Simulation summary

LDA gives BaTa3O6 [R3m] a density of states within about 0.2 eV of the Fermi energy of 0.311 states/eV per atom.